According to DFT (PBEsol), a (11-20)-oriented ScInAlN3 surface (space group #156) (film thickness 4.7 Å) has a surface energy γ of 2.5 J m⁻².
According to WC, the (001) surface of Ba2SnO4 (space group I4/mmm) (13.4 Å film) has a surface energy γ of 0.6 J m⁻².
At the r2SCAN meta-GGA level, a (110)-oriented ScAlN2 surface (space group #123) (film thickness 12.9 Å) (remark: doubtful: it includes the strain energy of another functional's geometry) shows a surface energy γ of 1.1 J m⁻².
At the DFT (PBEsol) level, the (11-20) surface of wurtzite GaSb (space group P63mc) (6.5 Å film) shows a surface energy γ of 0.5 J m⁻².
At the r2SCAN meta-GGA level, the (11-20) surface of CuPt-ordered In2AsSb (space group R3m) (6.7 Å film) (remark: doubtful: it includes the strain energy of another functional's geometry) shows a surface energy γ of 0.5 J m⁻².
At the DFT (PBEsol) level, a (100)-oriented TaNbAsP surface (space group #44) (film thickness 8.4 Å) shows a surface energy γ of 2.7 J m⁻².
At the DFT (PBE) level, a (001)-oriented Nb4AlTe8 surface (space group #216) (film thickness 11.2 Å) shows a surface energy γ of 0.3 J m⁻².
At the PET-OMAD-S+D3(BJ) (machine-learned potential) level, a (10-10)-oriented wurtzite indium arsenide surface (film thickness 3.7 Å) shows a surface energy γ of 0.6 J m⁻². Experimentally, InAs (F-43m) has a surface energy of 0.43 J/m² (single crystal, (110) face, indentation).
According to PET-OMat-S (machine-learned potential), a (0001)-oriented hcp lead surface (film thickness 8.7 Å) has a surface energy γ of 0.3 J m⁻². Experiment gives Pb (Fm-3m) a mean surface energy of 0.56 J/m² (generally measured just below melting point).
According to revPBE+D3(BJ), the (001) surface of CdO (space group Fm-3m) (11.6 Å film) (remark: doubtful: it includes the strain energy of another functional's geometry) has a surface energy γ of 1.0 J m⁻². In experiments on CdO (Fm-3m), the mean surface energy is 0.5 J/m² (rough surface enthalpy from heat of dissolution of powder, heat of solution calorimetry).
According to PET-OMat-S (machine-learned potential), the (100) surface of NiCu (space group C2/m) (16.2 Å film) has a surface energy γ of 1.8 J m⁻².
According to DFT (PBE), the (010) surface of MoGeO4 (space group Cmmm) (13.4 Å film) (remark: not the ground state) has a surface energy γ of 0.7 J m⁻².
At the DFT (PBEsol) level, the (001) surface of Ti2GeSi3 (space group P2/c) (6.4 Å film) shows a surface energy γ of 2.0 J m⁻².
At the PET-OMAD-S (machine-learned potential) level, a (110)-oriented HfZrC2 surface (space group #123) (film thickness 9.4 Å) shows a surface energy γ of 1.9 J m⁻².
According to rev-vdW-DF2, a (110)-oriented fcc titanium surface (film thickness 7.2 Å) (remark: doubtful: it includes the strain energy of another functional's geometry) has a surface energy γ of 2.1 J m⁻². Measurements on Ti (phase not stated) find a mean surface energy of 1.69 J/m² (at melting point).
At the PBE+D3 level, a (11-20)-oriented surface of Al2O3 (alumina) (space group #160) (film thickness 9.0 Å) (remark: doubtful: it includes the strain energy of another functional's geometry) shows a surface energy γ of 1.7 J m⁻². Experiment gives Al2O3 (phase not stated) a mean surface energy of 0.905 J/m² (polycrystal).
At the DFT (PBEsol) level, the (100) surface of SrNi2Ge2 (space group I4/mmm) (4.2 Å film) (remark: doubtful: it includes the strain energy of another functional's geometry) shows a surface energy γ of 1.1 J m⁻².
According to DFT-LDA, the (110) surface of beta-tin Si (space group I41/amd) (8.5 Å film) (remark: doubtful: it includes the strain energy of another functional's geometry) has a surface energy γ of 1.4 J m⁻². In experiments on Si (Fd-3m), the surface energy is 1.81 J/m² (single crystal, (110) face, double cantilever beam).
At the DFT (PBEsol) level, a (010)-oriented gallium-I surface (film thickness 11.5 Å) shows a surface energy γ of 1.0 J m⁻². In experiments on Ga (Cmce), the mean surface energy is 0.77 J/m² (293 K).
At the PET-OMat-S (machine-learned potential) level, the (11-20) surface of PbCdTe2 (space group R-3m) (6.7 Å film) shows a surface energy γ of 0.3 J m⁻².
At the CHGNet 0.3.0 (machine-learned potential) level, a (100)-oriented IrCoNiSi6 surface (space group #44) (film thickness 7.6 Å) shows a surface energy γ of 0.8 J m⁻².
According to SevenNet-l3i5 (machine-learned potential), the (11-20) surface of TiSiC2 (space group R3m) (7.9 Å film) has a surface energy γ of 1.7 J m⁻².
According to r2SCAN meta-GGA, a (11-20)-oriented Ti3NbCN3 surface (space group #160) (film thickness 6.0 Å) (remark: doubtful: it includes the strain energy of another functional's geometry) has a surface energy γ of 3.0 J m⁻².
At the non-SCC DFTB (tight binding) level, a (001)-oriented surface of moganite (silica) (film thickness 3.4 Å) shows a surface energy γ of 1.0 J m⁻². In the lab, SiO2 (phase not stated) shows a mean surface energy of 0.307 J/m² (silica).
According to DFT-LDA, a (100)-oriented Co3Al8 surface (space group #12) (film thickness 8.0 Å) has a surface energy γ of 1.1 J m⁻².
At the PET-OMAD-S (machine-learned potential) level, the (100) surface of AlSnN2Br (space group I-4m2) (5.5 Å film) shows a surface energy γ of 1.0 J m⁻².
According to PET-OMat-S (machine-learned potential), a (100)-oriented Pb2Si3C5 surface (space group #5) (film thickness 11.2 Å) has a surface energy γ of 1.4 J m⁻².
According to DFT (PBEsol), the (001) surface of RhTe2 (space group Pa-3) (12.9 Å film) has a surface energy γ of 0.6 J m⁻².
According to DFT (PBE), the (11-20) surface of Al2NP (space group R3m) (5.2 Å film) has a surface energy γ of 0.8 J m⁻².
At the PET-OMAD-S (machine-learned potential) level, a (11-20)-oriented Hf2CN surface (space group #166) (film thickness 4.8 Å) shows a surface energy γ of 3.5 J m⁻².
At the DFT (PBEsol) level, a (100)-oriented PtNiSi surface (space group #119) (film thickness 7.8 Å) shows a surface energy γ of 1.8 J m⁻².
At the DFT (PBEsol) level, the (101) surface of LaRu2P2 (space group I4/mmm) (11.3 Å film) shows a surface energy γ of 1.7 J m⁻².